First-principles data

PBE predicts that IrNiCu₂ (P3m1) has a volume of 12.7 Å³/atom.